PBEsol ΔSCF on r²SCAN+rVV10 geometries run on bare NiSi(010), in the setting Pnma, whose b is the shortest axis, F atom (bonded to S; one of 3 alike) of intact adsorbed SF4, coverage 0.89 per nm² (remark: its lab check passed, but had no case like this; the thin slab distorts; the surface is metastable, as it has a lower form; at best metastable, as a reacted form is lower) finished: binding energy of the F 1s photoemission line (zero at the Fermi level, calibrated using one measured line) = 685.07 eV